Simulation summary

We ran DFT-r2SCAN on BaIrAl3 (Imma) and found that its E_f is -0.64 eV per atom.
We ran DFT-r2SCAN on Sc3PdN (Pm-3m) and found that its E_f is -1.19 eV per atom.